Computed values

Q: What does G0W0 from r2SCAN + r2SCAN relaxation energies give for a Ni-for-Li substitution (Ni(Li)) in LiNbO3-type LiO₃Ta (remark: less sure for a partly filled d or f shell; a charge may not be stable; the host's gap is unsure; not converged with the cell's size; not checked against measurements)?
A: The (3+/2+) triple donor level above the valence band is 1.69 eV.

Task: estimate the transition-state theory on r2SCAN+rVV10 result for one Kr atom in amorphous GeSe2 (at one cell's bottleneck, in a ring of 10 Ge and 10 Se atoms, centred 2.55 Å from the nearest atom of the undisturbed glass, closest contact Kr to Se 3.10 Å) (remark: not checked against measurements; a learned potential made the glass; uncertain by an order of magnitude or more; a real film may be far more permeable).
Answer: decadic logarithm of the gas permeability coefficient in mol·m⁻¹·s⁻¹·Pa⁻¹ for that cell at infinite dilution and 25 °C -25.8, decadic logarithm of the gas permeability coefficient in mol·m⁻¹·s⁻¹·Pa⁻¹ for that cell at infinite dilution and 200 °C -21.5 and decadic logarithm of the gas permeability coefficient in mol·m⁻¹·s⁻¹·Pa⁻¹ for that cell at infinite dilution and 400 °C -19.3

Task: estimate the DFT (PBEsol) result for the band of the symmetric Si-C stretch of CH3 bonded to Si (mixed with the symmetric Si-O stretch of O bonded to two Si; motion of the slab's own bonds; one mode per cell) at the reacting site after the step O-H* + SiMe3(OEt) → O-SiMe3* + EtOH on a-SiO₂ with 4.1 surface OH sites per nm² (in-plane cell area of 1.5 nm²) (remark: one small patch, and a learned potential made the glass; the product may have lower forms).
Answer: average length of the stretching bonds 1.861 Å

Q: What does optB88-vdW//rev-vdW-DF2 give for CHCHCO* dissociation into C₂H₂* and CO* on Ir(100) (remark: the same calculation in rev-vdW-DF2 missed its lab check)?
A: The activation barrier relative to the adsorbed reactant is 0.07 eV.